r²SCAN+rVV10 run on SbAsS3 (#14) finished: magnetic moment = 0.00 Bohr magnetons per atom
r²SCAN+rVV10 run on ZrRuTe (#216) finished: magnetic moment = 0.00 Bohr magnetons per atom